Computed values

formula & system & theory & remark & binding energy (positive if bound) relative to interstitial H 3.5 Å into the 3C-SiC (Fermi level at the VBM of 3C-SiC) [eV] & binding energy (positive if bound) relative to interstitial H 3.5 Å into the 3C-SiC (Fermi level at mid-gap of 3C-SiC) [eV] & binding energy (positive if bound) relative to interstitial H 3.5 Å into the 3C-SiC (Fermi level at the CBM of 3C-SiC) [eV] \\
\hline
Si dangling bond (backed by two C and one O) with added H near the interface of SiO2 on 3C-SiC(001) & 0.7 Å into the 3C-SiC from interface 1 & HSE06 & one site in one model; a lower structure may be missing; this method missed its lab check & 0.61 & 2.83 & 3.38 \\